Calculated properties

formula	case	functional	remark	result
reaction Al(CH3)3* → Al(CH3)2* + CH3* on Al-terminated γ-TiAl(110) precovered with 17.5 F per nm²	slab area 1.37 × 10⁻¹⁴ cm² per cell	harmonic transition-state theory on r²SCAN+rVV10//rev-vdW-DF2	the same calculation in rev-vdW-DF2 missed its lab check on clean surfaces' barriers; the layer has a lower arrangement that the search missed; the barrier may be too high, as the path starts above the reactants' lowest state; the surface itself rearranges; the search may have missed a lower arrangement of the layer; may include a further rebuilding of the surface; any barrier to entering the layer is left out; the slab's lower magnetic state isn't used	log10 γ (reaction probability per gas-phase collision with the surface, no blocking by the layer, 300 °C) -3.3
SiHCl₃(ads) → SiHCl₂(ads) + Cl(ads) on C54 TiSi₂(111) (Si termination, CH₃ precoverage 8.8 nm⁻²)	slab area 1.36 × 10⁻¹⁴ cm² per cell	harmonic transition-state theory on RPBE//rev-vdW-DF2	the surface itself rearranges; the layer rearranges into a higher form than its reference, and a lower one may exist; may include a further rebuilding of the surface; a lower path may have been missed; may be too fast, as any rise to the separated fragments isn't counted	log10 γ (reaction probability per gas-phase collision with the surface, no blocking by the layer, 300 °C) -33.1
CH₃OH* decomposition to CH₂OH* + H* over Mo(110) in the presence of coadsorbed ethylcyclopentadienyl (EtCp) at 2.3 nm⁻²	slab area 1.75 × 10⁻¹⁴ cm² per cell	harmonic transition-state theory on RPBE//rev-vdW-DF2	any barrier to entering the layer is left out	log10 γ (reaction probability per gas-phase collision with the surface, no blocking by the layer, 300 °C) -14.3
reaction Rh(cod)(Cp)* → Rh(cyclo[CH2CH2CHCHCH2CHCHCH])(Cp)* + H* on Rh(211) precovered with 11.2 H per nm²	1.78 nm² cell, cod: 1,5-cyclooctadiene	harmonic transition-state theory on r²SCAN+rVV10//rev-vdW-DF2	the same calculation in rev-vdW-DF2 missed its lab check on clean surfaces' barriers; the barrier may be too high, as the path starts above the reactants' lowest state; the slab's lower magnetic state isn't used; may be too fast, as any rise to the separated fragments isn't counted	log10 γ (reaction probability per gas-phase collision with the surface, no blocking by the layer, 300 °C) 0.0
splitting of surface-bound Si₂H₆ into adsorbed SiH₃SiH₂ and one hydrogen adatom on the silicon-terminated (10-12) face of NbSi₂ precovered with 6.5 bromine atoms per square nanometer	slab area 1.53 × 10⁻¹⁴ cm² per cell	harmonic transition-state theory on optB88-vdW//rev-vdW-DF2	the same calculation in rev-vdW-DF2 missed its lab check on clean surfaces' barriers; the saddle has no imaginary mode on a rigid slab; the surface itself rearranges; any barrier to entering the layer is left out; DFT didn't follow the whole path	log10 γ (reaction probability per gas-phase collision with the surface, no blocking by the layer, 300 °C) -7.9
the reaction H2O* → OH* + H* on Ru(0001) precovered with 2.5 acac per nm²	1.59 nm² cell, acac: acetylacetonate	harmonic transition-state theory on RPBE//rev-vdW-DF2	any barrier to entering the layer is left out	log10 γ (reaction probability per gas-phase collision with the surface, no blocking by the layer, 300 °C) -7.9
reaction Si₃H₈* → SiH₃SiH₂SiH₂* + H* on Ni-terminated δ-Ni₂Si(100) (axes b < a < c) precovered with 5.7 Cl per nm²	slab area 1.05 × 10⁻¹⁴ cm² per cell	harmonic transition-state theory on RPBE//rev-vdW-DF2	-	log10 γ (reaction probability per gas-phase collision with the surface, no blocking by the layer, 300 °C) -10.7
the reaction SiH3N(CH3)2* → N(CH3)2* + SiH3* on Ni/Si-terminated NiSi(111) precovered with 1.7 CH2CHCH2 per nm²	1.16 nm² cell	harmonic transition-state theory on r²SCAN+rVV10//rev-vdW-DF2	the same calculation in rev-vdW-DF2 missed its lab check on clean surfaces' barriers; may be too fast, as any rise to the separated fragments isn't counted	log10 γ (reaction probability per gas-phase collision with the surface, no blocking by the layer, 300 °C) 0.0
the reaction Al(Me-amd)(CH3)2* → Al(CH3)2* + Me-amd* on Al/Sc-terminated Al3Sc(111)	Me-amd: N,N'-dimethylacetamidinate	harmonic transition-state theory on optB88-vdW//rev-vdW-DF2	the same calculation in rev-vdW-DF2 missed its lab check on barriers	log10 of the reactive sticking coefficient at 300 °C -0.4
SiHCl₃* → SiHCl₂* + Cl* on Co/Si-terminated CoSi(100) with 1.9 (EtCp) per nm² already adsorbed	slab area 1.56 × 10⁻¹⁴ cm² per cell	harmonic transition-state theory on RPBE//rev-vdW-DF2	any barrier to entering the layer is left out; DFT didn't follow the whole path	log10 γ (reaction probability per gas-phase collision with the surface, no blocking by the layer, 300 °C) -11.1
Ir(CH₂CHCH₂)₃* → Ir(CH₂CHCH₂)₂* + CH₂CHCH₂* on NH/Ir(111) (NH precoverage = 5.6 nm⁻²)	slab area 1.61 × 10⁻¹⁴ cm² per cell	harmonic transition-state theory on r²SCAN+rVV10//rev-vdW-DF2	the same calculation in rev-vdW-DF2 missed its lab check on clean surfaces' barriers; the layer has a lower arrangement that the search missed; the search may have missed a lower arrangement of the layer; any barrier to entering the layer is left out; no saddle, and the path may rise further; may be too fast, as any rise to the separated fragments isn't counted	log10 γ (reaction probability per gas-phase collision with the surface, no blocking by the layer, 300 °C) -1.7
elementary step Si₃H₈* → SiH₃SiH₂SiH₂* + H* on NiSi₂(111) (Si termination) with CO pre-adsorbed at 7.8 per nm²	slab area 1.15 × 10⁻¹⁴ cm² per cell	harmonic transition-state theory on rev-vdW-DF2	this method missed its lab check on clean surfaces' barriers; the layer has a lower arrangement that the search missed; the surface itself rearranges; counts from the reactant's rearranged layer; the top may be too high, as its layer is in a higher form than the reactant's; the layer is metastable; any barrier to entering the layer is left out	log10 γ (reaction probability per gas-phase collision with the surface, no blocking by the layer, 300 °C) -6.8